RbTiSe2 (C2/c), (001) surface, 11.0 Å film by PBEsol+DMFT -> largest screened d-shell local moment in the paramagnetic phase 1.065 μ_B, max. d-shell μ<sub>inst</sub> 1.689 μ_B
Co<sub>5</sub>B<sub>2</sub>Si (Fmmm, orthorhombic) by PBEsol+DMFT -> largest screened d-shell local moment in the paramagnetic phase 0.393 μ_B, max. d-shell μ<sub>inst</sub> 1.460 μ_B
BaYCuNiO<sub>5</sub> (P4mm, tetragonal) by PBEsol+DMFT -> largest screened d-shell local moment in the paramagnetic phase 1.029 μ_B, max. d-shell μ<sub>inst</sub> 1.530 μ_B
AgNi<sub>5</sub>Te<sub>8</sub> (I-4m2, tetragonal) by PBEsol+DMFT -> largest screened d-shell local moment in the paramagnetic phase 0.113 μ_B, max. d-shell μ<sub>inst</sub> 1.019 μ_B
rhombohedral perovskite lanthanum manganite by PBEsol+DMFT -> largest screened d-shell local moment in the paramagnetic phase 3.854 μ_B, max. d-shell μ<sub>inst</sub> 3.990 μ_B
Mo<sub>6</sub>CoAg (Pm-3, cubic), Pt replacing Ag, substituted fraction x = 1/4 by PBEsol+DMFT -> largest screened d-shell local moment in the paramagnetic phase 0.526 μ_B, max. d-shell μ<sub>inst</sub> 1.770 μ_B
Ca<sub>2</sub>MgRuO<sub>6</sub> (C2/m, monoclinic), Li replacing Mg, substituted fraction x = 1/4 by PBEsol+DMFT -> largest screened d-shell local moment in the paramagnetic phase 1.075 μ_B, max. d-shell μ<sub>inst</sub> 1.941 μ_B
WCr<sub>3</sub>Al<sub>2</sub>C<sub>2</sub> (11-20) surface (P3m1, trigonal), 4.3 Å thin film by PBEsol+DMFT -> largest screened d-shell local moment in the paramagnetic phase 1.944 μ_B, max. d-shell μ<sub>inst</sub> 2.639 μ_B